Computed values

With r²SCAN on r²SCAN+rVV10 geometries, we obtain for a surface Hf atom (bonded to 6 O, and to F of the adsorbate; 2.4 Å below the adsorbate-free surface's top heavy atom) beside reacted HF (split into F (on Hf) and H (on O)) on hydroxylated monoclinic HfO2(-111), with 2.3 terminal OH, 2.3 bridging OH and 2.3 H2O per nm² (coverage 0.76 per nm²) (remark: other products may be lower) a Bader charge of Hf (ground state) of 2.67 e and a Bader charge of Hf (with the core hole, counting its charge) of 2.82 e.